Simulation summary

compound  space group  case  experimental value  functional  remark  result
BaY3Si2  Pbcm  -  -  r2SCAN  the magnetic order is undecided  maximum on-site magnetic moment 0.24 μB; saturation magnetisation μ_0M_s 0.00 T; Fermi-level spin polarization magnitude 1 %; energy gain of the FM state over the most stable alternative spin configuration -15 meV per magnetic atom
Fe2TaAl  P3m1  -  -  r2SCAN  -  total magnetic moment per atom 0.04 Bohr magnetons per atom
V7Tc7Ni3Al4B14  Amm2  -  -  r2SCAN  -  E_f -0.68 eV/atom
Ti2GeO3  Cmc21  -  -  r²SCAN+U  -  total magnetic moment per atom 0.00 Bohr magnetons per atom
Sr2PtGe  Amm2  -  -  r²SCAN+rVV10  -  total magnetic moment per atom 0.00 Bohr magnetons per atom
ordered ZnBeSe1.5S0.5  C2  -  -  r2SCAN  -  cell volume per atom 19.0 Å³ per atom
Ta4V5B8  I4/m  -  -  r2SCAN  -  rigidity modulus 205 GPa; Young modulus 493 GPa
Al2TaO5  P2_1/c  -  -  r2SCAN  -  E_f -2.97 eV/atom
Sn2GeO4  P2_1  -  -  r²SCAN+rVV10  -  cell volume per atom 15.2 Å³ per atom
BaAlRhO4  R-3  -  -  r2SCAN  -  total magnetic moment per atom 0.00 Bohr magnetons per atom
W3O5  Pnma  -  -  r2SCAN  -  E_f -1.87 eV/atom
AgHgBr3  Cm  -  -  r²SCAN+rVV10  -  density 6.57 g/cc; cohesive energy Ec 2.14 eV/atom
Cs2CuSbCl6  Fm-3m  (111) surface  -  r2SCAN  -  ionization energy 4.36 eV
TiCo5Bi  P3  -  -  r2SCAN  -  cell volume per atom 14.0 Å³ per atom
GeNbO4  C2/m  -  -  r²SCAN+rVV10  -  total magnetic moment per atom 0.00 Bohr magnetons per atom
Pd2PtHg5Te  P-4m2  -  -  r²SCAN+rVV10  -  cell volume per atom 22.1 Å³ per atom
NaSrOsSiO6  F-43m  -  -  HSE06  -  cell volume per atom 10.4 Å³ per atom
TiO2  C2  -  TiO2 (phase not stated): Debye temperature = 760 K (calorimetric, low-temperature limit); TiO2 (rutile, P42/mnm): longitudinal speed of sound = 9.262 km/s (single crystal, 298 K, Hill average from single-crystal constants, ultrasonic pulse), transverse speed of sound = 5.04 km/s  r²SCAN, from the elastic constants  -  compressional wave speed in the polycrystal 4.82 km/s; shear-wave speed in the polycrystal 2.99 km/s; elastic Debye temperature 384 K
Cd3Cr9S16  Cmc2_1  -  -  r2SCAN  -  density 4.12 g/cc; cohesive energy Ec 3.91 eV/atom
VMnC  P4/mmm  double counting: fixed, bands: r2scan, kelvin: 600  -  r²SCAN+DMFT at 600 K with a fixed double counting  -  minimum of the magnetic-ion character at the VBM and at the CBM (DMFT, 0 if gapless or if the gap is set by a wide band) 0.00 %
RuRe2O6  Pbcn  double counting: following, bands: r2scan, kelvin: 600  -  r²SCAN+DMFT at 600 K  -  minimum of the magnetic-ion character at the VBM and at the CBM (DMFT, 0 if gapless or if the gap is set by a wide band) 0.00 %
SnSi5  P4/nmm  -  -  r2SCAN  -  total magnetic moment per atom 0.00 Bohr magnetons per atom
Ba8V7O22  C2/m  -  -  r²SCAN+U  the magnetic order is undecided  maximum on-site magnetic moment 1.52 μB; saturation magnetisation μ_0M_s 0.15 T; energy gain of the FM state over the most stable alternative spin configuration 1 meV per magnetic atom
Hf3Ta2Al2Si  Cmcm  (100)-oriented surface  -  r2SCAN  -  surface energy σ 2.47 J/m2